DFT results

We ran r2SCAN meta-GGA on Sr₄CaBi₂O₂ in No. 123 and found that its computed band gap is 1.02 eV. When Ba2ThAg2Se5 in C2/m is calculated with HSE06 hybrid DFT, the computed band gap is 1.81 eV. We ran HSE06 hybrid DFT on In₂PAs in No. 29 (remark: doubtful: the gap is so narrow that the bands may be crossed or inverted) and found that its computed band gap is 0.11 eV. When a (112̄0)-oriented BaCaNi₄Ge₂ surface in No. 187 (6.1 Å thick film) is calculated with r2SCAN+rVV10, the computed band gap is 0.00 eV.